1. SiH3 on the Si-terminated (111) surface of C54-phase TiSi2: rev-vdW-DF2 shortest bond from adsorbate Si to surface Si 2.30 Å, shortest bond from adsorbate Si to surface Ti 2.87 Å, shortest bond from adsorbate H to surface Ti 1.99 Å, longest Si-H bond length within the adsorbate 1.56 Å